{"compound": "AgBi2TeS3", "space_group": "R-3m", "method": "r2SCAN+rVV10", "average atomic basin volume of silver from Bader analysis [Å3]": 21.9, "average atomic basin volume of bismuth from Bader analysis [Å3]": 22.5, "average atomic basin volume of tellurium from Bader analysis [Å3]": 40.1, "average atomic basin volume of sulfur from Bader analysis [Å3]": 27.9}
{"compound": "Cs6TeBr4", "space_group": "Cmcm", "method": "r2SCAN+rVV10", "average atomic basin volume of cesium from Bader analysis [Å3]": 42.2, "average atomic basin volume of tellurium from Bader analysis [Å3]": 69.3, "average atomic basin volume of bromine from Bader analysis [Å3]": 48.5}
{"compound": "Ca4NiPt", "space_group": "C2/c", "method": "r2SCAN", "average atomic basin volume of calcium from Bader analysis [Å3]": 18.0, "average atomic basin volume of nickel from Bader analysis [Å3]": 37.9, "average atomic basin volume of platinum from Bader analysis [Å3]": 52.1}
{"compound": "Ca2Pd3Sb", "space_group": "R-3m", "method": "r2SCAN", "average atomic basin volume of calcium from Bader analysis [Å3]": 14.0, "average atomic basin volume of palladium from Bader analysis [Å3]": 22.8, "average atomic basin volume of antimony from Bader analysis [Å3]": 24.9}
{"compound": "MgGaAlF6", "space_group": "P312", "method": "r2SCAN", "average atomic basin volume of magnesium from Bader analysis [Å3]": 4.5, "average atomic basin volume of gallium from Bader analysis [Å3]": 23.9, "average atomic basin volume of aluminum from Bader analysis [Å3]": 3.0, "average atomic basin volume of fluorine from Bader analysis [Å3]": 15.5}
{"compound": "NiPtP", "space_group": "P21/m", "method": "r2SCAN", "average atomic basin volume of nickel from Bader analysis [Å3]": 9.9, "average atomic basin volume of platinum from Bader analysis [Å3]": 17.0, "average atomic basin volume of phosphorus from Bader analysis [Å3]": 12.5}
{"compound": "SrCaCuO2Cl2", "space_group": "I4mm", "method": "r2SCAN+U", "average atomic basin volume of strontium from Bader analysis [Å3]": 16.4, "average atomic basin volume of calcium from Bader analysis [Å3]": 12.6, "average atomic basin volume of copper from Bader analysis [Å3]": 9.4, "average atomic basin volume of oxygen from Bader analysis [Å3]": 12.4, "average atomic basin volume of chlorine from Bader analysis [Å3]": 27.7}
{"compound": "NiSi64", "space_group": "P-43m", "method": "r2SCAN", "average atomic basin volume of nickel from Bader analysis [Å3]": 12.7, "average atomic basin volume of silicon from Bader analysis [Å3]": 20.0}